## AgScSnO4 (I-4)
MS1 results
remark: doubtful
hole conductivity effective mass (directional harmonic mean): 4.664 m_0